Computed values

With r²SCAN+rVV10, we obtain for CaMg2Bi2 (space group P-3m1) a heat of formation of -0.70 eV per atom.
With r²SCAN+U, we obtain for quadruple perovskite Cu₃CdFe₄O₁₂ a heat of formation of -1.16 eV per atom.
Calculations on RbGeAs (space group R3m) with r²SCAN+rVV10 yield a heat of formation of -0.38 eV per atom.
Calculations on orthorhombic VPd₃Pt₂ (space group Cmmm, orthorhombic) with r2SCAN yield a heat of formation of -0.29 eV per atom.
With r²SCAN+rVV10, we obtain for orthorhombic BiS (space group Pnma, orthorhombic) a heat of formation of -0.26 eV per atom.
Calculations on rhombohedral Pu₂BrF₄ (space group R3̄m, rhombohedral) with r²SCAN+U yield a heat of formation of -3.65 eV per atom.
With r²SCAN+U+rVV10, we obtain for triclinic NaTlCo₂Cl₈ (space group P1̄, triclinic) a heat of formation of -1.00 eV per atom.
With r2SCAN, we obtain for Y4In5 (space group P63/mcm) a heat of formation of -0.53 eV per atom.
With r2SCAN, we obtain for SrCoNiAs2 (space group I-4m2) a heat of formation of -0.68 eV per atom.
With r2SCAN, we obtain for trigonal Au₃Sn₂ (space group P3̄m1, trigonal) a heat of formation of -0.05 eV per atom.
Calculations on orthorhombic TlBa₂YO₅ (space group Cmc2₁, orthorhombic) with r2SCAN yield a heat of formation of -2.56 eV per atom.
Calculations on tetragonal Pt₆AuSn (space group P4/mmm, tetragonal) with r2SCAN yield a heat of formation of -0.15 eV per atom.
Calculations on monoclinic Pd₄Zn₃In₂ (space group C2/m, monoclinic) with r2SCAN yield a heat of formation of -0.48 eV per atom.
With r2SCAN, we obtain for cubic Mg₃Rh₂Si (space group Fd3̄m, cubic) a heat of formation of -0.61 eV per atom.
With r2SCAN, we obtain for Chevrel-phase BiMo₆Se₈ a heat of formation of -0.55 eV per atom.
With r²SCAN+rVV10, we obtain for Sr6Si2NH (space group P21/c) a heat of formation of -0.63 eV per atom.